Within PBEsol, the (0 1 0) surface plane of double perovskite Sc2MnNiO6 (8.0 Å film) (remark: not the ground state) is found to have a highest spin moment of any atom of 2.543 μB. AsNF2 (Cmc21) was studied in HSE06+BSE, where its electron–hole binding energy of the lowest direct excitonic state equals 1.763 eV, its optical gap (lowest bright exciton) equals 4.229 eV and its RI at 589 nm (incl. excitons) equals 1.776.